gallium mononitride, Na_Ga defect, +1 charge state, C_3v configuration / PBEsol at r²SCAN's lattice (remark: the ground state's spin is unsure) / interatomic distance d_Na–N from the defect Na, averaged over 4 adjacent N atoms 2.224 angstrom